hexagonal dinickel germanide (P6<sub>3</sub>/mmc), +1.6% [11-20] uniaxial strain, lateral dimensions fixed
functional: rSCAN
density of electronic states g(E) within roughly 0.2 eV on either side of the Fermi level: 0.590 states/eV per atom

hexagonal Hf<sub>3</sub>Sc<sub>3</sub>CoSb<sub>2</sub> (P-62m)
functional: SG4
elastic constant C<sub>33</sub>: 121.2 GPa
elastic constant C<sub>44</sub>: 71.00 GPa
Poisson's ratio (Hill): 0.283
isotropic aggregate V<sub>P</sub>: 4.406 km s⁻¹
shear sound speed (polycrystalline): 2.424 km s⁻¹
Debye temperature from elastic wave velocities: 293.4 K

Ag3AsS4 (Pmn21), +2% biaxial strain in the (100) plane, other dimensions held
functional: PET-OMat-S (machine-learned potential)
energy difference ΔE with respect to the unstrained lattice: 6.289 meV atom⁻¹
avg. in-plane stress (+ = tension): 2.068 GPa

trigonal SrAg<sub>2</sub>S<sub>2</sub> (P-3m1)
functional: PBEsol
enthalpy of formation: -0.91 eV/atom

spinel nickel orthogermanate, at p = 2.5 GPa
functional: HSE06
optical absorption threshold at 10 per micron: 5.284 eV
reflectance at 589 nm: 10.03 %
refractive index at 589 nm: 1.927
absorption index k at 589 nm: 0.000
refractive index at 193 nm: 2.125
absorption index k at 193 nm: 0.484

V2AlO6 (C2/m)
functional: r²SCAN
crystal density: 3.447 g/cc
mean NN distance: 1.736 Å
a: 10.11 Å
unit-cell parameter b: 3.013 Å
c-axis length: 7.663 Å
lattice angle β of the conventional cell: 111.9 deg

Sr2Cu2GaGe3 (Amm2)
functional: PBEsol
lowest zone-centre optic mode frequency (negative when imaginary): 61.23 1/cm

Hf2Ir2CoNiAl2 (P-4m2), +1% uniaxial strain along [100]
functional: r²SCAN
density of electronic states g(E) within roughly 0.2 eV on either side of the Fermi level: 0.413 states/eV per atom
spin polarization P close to the Fermi level: 32.43 %
largest local magnetic moment (spin contribution): 1.423 Bohr magnetons
energy difference ΔE with respect to the unstrained lattice: 1.041 meV atom⁻¹
uniaxial tensile stress (negative in compression): 2.003 GPa

trigonal SnPt<sub>2</sub>SSe<sub>5</sub> (P3m1), +1% biaxial strain parallel to (0001)
functional: r2SCAN+D3(BJ)
a: 3.768 Å
c-axis length: 16.40 Å
crystal density: 7.706 g/cc
mean NN distance: 2.559 Å
smallest first-neighbour distance of tin: 2.608 Å
maximum first-shell Sn–neighbour separation r<sub>max</sub>: 2.694 Å

monoclinic Ta<sub>6</sub>FeC<sub>3</sub>S<sub>6</sub> (C2/m)
functional: MS0
remark: doubtful: it includes the strain energy of another functional's geometry
enthalpy of formation: -0.81 eV/atom

cubic Ba<sub>2</sub>RuCdO<sub>6</sub> (Fm-3m)
functional: PBEsol
remark: without LO-TO splitting
highest optical phonon frequency at Γ: 749 1/cm

orthorhombic ScAl<sub>2</sub>N<sub>3</sub> (Amm2)
functional: r²SCAN
atomic volume: 11.0 Å³/atom

tetragonal WFe<sub>2</sub>Ni (P4/mmm)
functional: r²SCAN
atomic volume: 12.0 Å³/atom

AlP (F-43m), on the lattice of AlAs
functional: B3LYP
calculated smallest direct gap: 3.739 eV
observed: unstrained AlP (F-43m): smallest direct gap 3.6 eV (298 K, at zone centre)

orthorhombic La<sub>2</sub>Cu<sub>2</sub>O<sub>5</sub> (Pbam)
functional: TASK
density of electronic states g(E) within roughly 0.4 eV on either side of the Fermi level: 0.232 states/eV per atom

rhombohedral Rh<sub>2</sub>CoPtAl<sub>4</sub> (R-3m), +1% biaxial strain parallel to (0001)
functional: PBEsol
lattice strain perpendicular to the (0001) planes: -0.654 %

tetragonal Sc<sub>2</sub>Au (I4/mmm)
functional: MS1
reflectance at 589 nm: 52.83 %
refractive index at 589 nm: 1.584
absorption index k at 589 nm: 2.599
refractive index at 193 nm: 1.760
absorption index k at 193 nm: 2.320

rhombohedral Mg<sub>2</sub>CdZn<sub>4</sub>O<sub>7</sub> (R3m), -4.5% [0001] uniaxial strain, lateral dimensions fixed
functional: MACE-MPA-0 (machine-learned potential)
energy difference ΔE with respect to the unstrained lattice: 18.15 meV atom⁻¹
uniaxial tensile stress (negative in compression): -9.936 GPa

tetragonal silicon(IV) sulfide (I-42d), at p = 6 GPa
functional: LDA
calculated bandgap: 2.36 eV

CsCl-type CoSi (Pm-3m), +1.6% uniaxial strain along [001]
functional: LDA
calculated bandgap: 0.00 eV

cubic TiCoCuZn (F-43m)
functional: LDA (VWN)
magnetic moment: 0.00 Bohr magnetons per atom

trigonal Cu<sub>2</sub>HfP<sub>2</sub> (P-3m1), -1.5% biaxial strain parallel to (0001)
functional: PET-OMAD-S (machine-learned potential)
atomic volume: 14.6 Å³/atom

tetragonal TiCo<sub>3</sub>Al<sub>2</sub> (P4/mmm)
functional: r²SCAN
density of electronic states g(E) within roughly 0.2 eV on either side of the Fermi level: 0.381 states/eV per atom
spin polarization P close to the Fermi level: 62.60 %
largest local magnetic moment (spin contribution): 0.795 Bohr magnetons

4Hb-tantalum disulphide (P6<sub>3</sub>/mmc), +1.5% biaxial strain in (0001), no Poisson relaxation
functional: r2SCAN+D3(BJ)
mean NN distance: 2.477 Å
smallest first-neighbour distance of sulfur: 2.471 Å
maximum first-shell S–neighbour separation r<sub>max</sub>: 2.484 Å